Within HSEsol, ordered Cu$_2$Zn$_{0.5}$Cd$_{0.5}$SnS$_4$ [#5] ((001) in-plane biaxial strain of -2%) is found to have a calculated E$_g$ of 1.30 eV.
CuPt$_2$IrAl$_4$ [#65] was studied in PBEsol, where its heat of formation equals -0.76 eV atom⁻¹.
Within PBEsol, VPd5As [P4/mmm] is found to have an elastic stiffness coefficient c$_{44}$ of 79.23 GPa, a VRH Poisson's ratio of 0.342, a longitudinal sound velocity v$_l$ (polycrystalline) of 5.127 km s⁻¹, a S-wave velocity of the polycrystalline material of 2.510 km s⁻¹ and a Θ$_D$ (elastic) of 339.6 K.
Within HSE06, In$_4$N$_2$PAs [#156] is found to have a calculated E$_g$ of 0.00 eV.
Within PBEsol, LiPbBr$_3$ [#221] is found to have a theoretical density of 3.815 g/cm^3, a ⟨d$_{NN}$⟩ of 3.153 angstrom, a lattice constant a of 5.824 angstrom and a mean bond length between the Li site and its 12 nearest neighbours of 4.118 angstrom.
Within PBEsol, Li$_4$CdN$_2$ [#12] ((0001) in-plane biaxial strain of +2.4%) (remark: doubtful) is found to have an average electron effective mass of 0.62 m0.
GaB$_2$As$_2$Sb [#44] ((100) in-plane biaxial strain of +0.5%) was studied in r2SCAN, where its longest B–X distance (X = first-shell neighbor) equals 2.310 angstrom and its out-of-plane strain ε$_⊥$ for the (100) orientation equals -0.393 %.
CrFe$_5$Al$_4$ [#123] (+0.75% [001] uniaxial strain) was studied in PBEsol, where its largest local spin magnetic moment μ$_{spin}$ equals 0.705 μ_B, its strain energy equals 0.392 meV per atom and its uniaxial stress σ (positive in tension) equals 1.518 GPa.
PuIn2 [Fd-3m] was studied in mBEEF, where its D(E) averaged from about 0.2 eV below to about 0.2 eV above E$_F$ equals 2.579 states/eV per atom, its spin polarization near the Fermi level equals 80.88 % and its largest local spin magnetic moment μ$_{spin}$ equals 5.751 μ_B.
La$_2$FeAlS$_6$ [#225] was studied in PBEsol, where its volume equals 18.9 Å³/atom.
Within TPSS, Co$_3$Fe [#194] is found to have a volume of 10.8 Å³/atom.
MgZrCoIn [#216] was studied in optB86b-vdW, where its average electron effective mass equals 1.23 m0.
In5GaAl2N2P6 [Cm] (+1% uniaxial strain along [001]) was studied in r2SCAN, where its volume equals 21.1 Å³/atom.
Within PBEsol, Pd$_9$AuSn$_2$ [#123] is found to have a D(E) averaged from about 0.4 eV below to about 0.4 eV above E$_F$ of 0.784 states/eV per atom, an arithmetic mean of the Voigt and Reuss shear moduli of 43.80 GPa, a Young's modulus E in the Hill approximation of 121.8 GPa, an elastic stiffness coefficient c$_{11}$ of 211.8 GPa, an elastic stiffness coefficient c$_{12}$ of 172.9 GPa and an elastic stiffness coefficient c$_{13}$ of 167.1 GPa.
Within BLYP, RuNi$_3$Al$_4$ [#123] (remark: doubtful: it includes the strain energy of another functional's geometry) is found to have a heat of formation of -0.64 eV atom⁻¹.
Fe4CoGa2 [R-3m] was studied in r2SCAN-L (remark: doubtful: it includes the strain energy of another functional's geometry), where its heat of formation equals -0.11 eV atom⁻¹.
Within HSE06+D3(BJ), C$_2$H$_5$PO$_2$ [#1] (at p = 4 GPa) is found to have a volume of 7.9 Å³/atom.
Ga$_2$InAs$_2$Sb [#156] was studied in WC, where its heat of formation equals -0.16 eV atom⁻¹.
CuAgNiSn$_2$ [#156] was studied in r2SCAN, where its volume equals 17.6 Å³/atom.
CoCu2 [P-3m1] (+3% biaxial strain in the (0001) plane) was studied in MEAM (force field), where its strain energy equals 16.44 meV per atom and its average in-plane stress (tensile positive) equals 6.968 GPa.
ordered Mo$_3$Sn$_{0.5}$Si$_{0.5}$ [#123] was studied in PET-OMAD-S (machine-learned potential), where its B$_0$ equals 223 GPa.
Within vdW-DF2, Cu3AsSeS3 [Amm2] (remark: doubtful: it includes the strain energy of another functional's geometry) is found to have a total-energy difference E − E(ordered Cm) of 1.317 meV per atom.
Within PET-OMat-S (machine-learned potential), Nd2MnIr2 [C2/m] (remark: doubtful) is found to have an arithmetic mean of the Voigt and Reuss shear moduli of 27.80 GPa, a Young's modulus E in the Hill approximation of 76.33 GPa, a highest zone-center phonon frequency of the computed cell of 239.1 cm⁻¹, a VRH Poisson's ratio of 0.373, a longitudinal sound velocity v$_l$ (polycrystalline) of 3.498 km s⁻¹ and a S-wave velocity of the polycrystalline material of 1.575 km s⁻¹.
ordered In$_{0.5}$Ga$_{0.5}$P$_{0.25}$Sb$_{0.75}$ [#156] ((0001) in-plane biaxial strain of -2.4%) was studied in r2SCAN, where its out-of-plane strain ε$_⊥$ for the (0001) orientation equals 1.107 %.
ordered Na$_{0.5}$Li$_{0.5}$ScS$_2$ [#156] ((0001) in-plane biaxial strain of -1.5%) was studied in r2SCAN, where its average electron effective mass equals 0.78 m0.
ordered In$_{0.6}$Ga$_{0.4}$P$_{0.4}$Sb$_{0.6}$ [#5] was studied in r2SCAN, where its lattice constant a equals 13.65 angstrom, its cell parameter along the b axis equals 6.132 angstrom, its c-axis length equals 9.607 angstrom, its theoretical density equals 5.296 g/cm^3, its ⟨d$_{NN}$⟩ equals 2.516 angstrom and its angle β between the conventional lattice vectors a and c equals 134.7 °.
Within optB88-vdW, Zr$_2$Co$_3$Ni [#166] ((10$\bar{1}$0) in-plane biaxial strain of -0.75%) is found to have a calculated E$_g$ of 0.00 eV.
Within PBEsol, Ta4NbGa3 [I4/mmm] is found to have a D(E) averaged from about 0.2 eV below to about 0.2 eV above E$_F$ of 0.482 states/eV per atom.
Within MACE-MPA-0 (machine-learned potential), Ca$_4$Ti$_3$O$_{10}$ [#139] is found to have a softest optical mode frequency at q = 0 (negative if unstable) of -106.3 cm⁻¹.
Within optB86b-vdW, TaNb$_2$Mo$_8$ [#12] (remark: doubtful: it includes the strain energy of another functional's geometry) is found to have a heat of formation of -0.11 eV atom⁻¹.
Within HSE06+D3, InSiS$_3$ [#162] (+3% [1$\bar{1}$00] uniaxial strain) is found to have a lattice constant a of 6.316 angstrom, a c-axis length of 6.680 angstrom, a theoretical density of 3.511 g/cm^3, a ⟨d$_{NN}$⟩ of 2.233 angstrom, a shortest Si nearest-neighbour distance of 2.125 angstrom and a longest Si–X distance (X = first-shell neighbor) of 2.242 angstrom.
Within mBEEF, YPd [#63] is found to have a volume of 22.5 Å³/atom.